Calculated properties

compound & system & functional & remark & transition-state free energy relative to infinitely separated reactants at 25 °C (Ge–O and H–O bonds form as Ge–H and O–O bonds break) [kJ mol⁻¹] \\
\hline
oxidative attack of HO$_{2}$⁻ on the Ge–H bond of the germanium model cluster GeH(GeH$_{3}$)$_{2}$-H in water & etchant conc. 1 M, single-step oxidation, 3 added explicit H₂O & ωB97M-V/SMD//B3LYP-D4 & this method missed its lab check; probably too high, as this functional overestimates saddles with a long O-O bond & 133.5 \\